First-principles data

Si₂=N• dangling bond with added H near the polar-face Si$_{3}$N$_{4}$/GaN interface, 3.4 Å into the amorphous Si3N4 from interface 2, the N face, (000-1), of GaN against Si3N4 | DFT-HSE06 (remark: one site in one model; a lower structure may be missing; not checked against measurements) | H dissociation energy to an interstitial site 1.8 Å into a-Si$_{3}$N$_{4}$, midgap E$_{F}$ of GaN (positive if bound) 0.21 eV | H passivation (binding) energy vs. interstitial H at 1.8 Å depth in amorphous Si$_{3}$N$_{4}$, E$_{C}$ − E$_{F}$ = 0 in GaN, positive if bound 0.31 eV